DFT results

According to HISS, an O vacancy with added 2 H near the interface of amorphous Al2O3 on amorphous InGa3Zn2O8 (0.3 Å into the amorphous InGa3Zn2O8 from interface 1) (remark: one site in one model; the passivant doesn't stay bonded at the defect; a nearby site is lower; a lower state of another sort isn't counted; includes a wider rearrangement of the stack; an unsure charge correction; its depth differs with its charge; the same calculation in HSE06 missed its lab check) has a transition level above valence band of amorphous InGa3Zn2O8 (+4/+2) of 2.76 eV.